{"formula": "a free-standing (112) film of 8 cation layers cut from tetragonal (P42/nmc) ZrO2", "case": "indexed on a 3.6 × 3.6 × 5.2 Å cell, at -3% biaxial strain, bare", "xc": "r²SCAN+rVV10", "remark": "not checked against measurements; it may have no barrier to the lower form; only metastable", "surface stress along the 4.93 Å cell edge (tensile positive) [N/m]": -1.18, "τ⊥ (surface stress normal to the 4.93 Å cell edge, tension positive) [N/m]": 8.32, "absolute value of the shear surface stress τxy with x parallel to the 4.93 Å lattice vector [N/m]": 0.16}